Q: What does revTPSS give for PbRuP<sub>2</sub> [R3m] (remark: doubtful: it includes the strain energy of another functional's geometry)?
A: The formation energy is 0.25 eV per atom.

Task: estimate the PET-OMat-S (machine-learned potential) result for Cd<sub>6</sub>SSe<sub>5</sub> [P3m1].
Answer: formation energy -0.62 eV per atom